Simulation summary

1. orthorhombic Al3PAs2 (Imm2): r2SCAN meta-GGA directionally averaged hole effective mass (harmonic mean) 0.301 m_0, shear modulus (VRH average) 47.14 GPa, modulus of elasticity (Hill average) 118.3 GPa, νH 0.255, calculated Vickers hardness (empirical relation) 7.118 GPa
2. hexagonal-diamond Ge, -2.4% biaxial strain in the (10-10) plane: Tersoff (force field) ΔE vs. the undeformed cell 15.03 meV atom⁻¹, mean biaxial stress (tension positive) -4.595 GPa
3. orthorhombic NbWMo2S8 (Pmm2), -3% biaxial strain in the (010) plane: r²SCAN+D3(BJ) D(E) averaged from about 0.4 eV below to about 0.4 eV above EF 0.223 states/eV per atom, ΔE vs. the undeformed cell 30.57 meV atom⁻¹, mean biaxial stress (tension positive) -9.441 GPa
4. rhombohedral VS2 (R3m): r²SCAN+rVV10 total magnetic moment per atom 0.3 μB/atom
5. rhombohedral Si2GeSn (R3m), +0.8% uniaxial strain along [1-100]: r2SCAN meta-GGA (remark: doubtful: differences from other cells or methods may come from unequal k-meshes, smearings or other settings; without LO-TO splitting) highest optical phonon frequency at Γ 388 cm-1
6. face-centered cubic Au: DFT-LDA calculated band gap 0.0 eV [experiment: band gap 0 eV (a metal, no gap)]
7. tetragonal HfTa2Fe (P4/mmm): PET-OMat-S (machine-learned potential) single-crystal elastic constant C44 61.07 GPa, νH 0.355, speed of sound (longitudinal, polycrystalline) 3.998 km s⁻¹, shear sound speed (polycrystalline) 1.897 km s⁻¹, Debye temperature (elastic) 246.2 K
8. tetragonal TiNbC2 (P4/mmm), +4.5% biaxial strain in the (001) plane: SevenNet-l3i5 (machine-learned potential) ΔE vs. the undeformed cell 84.83 meV atom⁻¹, mean biaxial stress (tension positive) 25.29 GPa
9. rock salt SrO: DFT-LDA formation energy per atom -3.1 eV/atom [experiment: formation enthalpy -592 kJ/mol, or -3.068 eV/atom (NaCl type, 298 K)]
10. monoclinic CaV2O6 (C2/m): DFT (PBE) (remark: doubtful) directionally averaged hole effective mass (harmonic mean) 6.223 m_0
11. RhCo (P-6m2), +2.4% biaxial strain in the (10-10) plane: SevenNet-l3i5 (machine-learned potential) ΔE vs. the undeformed cell 12.65 meV atom⁻¹, mean biaxial stress (tension positive) 6.345 GPa
12. orthorhombic Nb2RuIrO8 (Cmmm), +3% uniaxial strain along [010], other dimensions held: DFT (PBE) calculated band gap 0.0 eV